Formula  Space group  Theory  D(E) averaged from about 0.2 eV below to about 0.2 eV above E<sub>F</sub> [states/eV per atom]  Average band velocity magnitude at E<sub>F</sub> [10⁵ m/s]
cubic Y<sub>2</sub>IrNi  Fm-3m, no. 225  LDA  0.566  5.827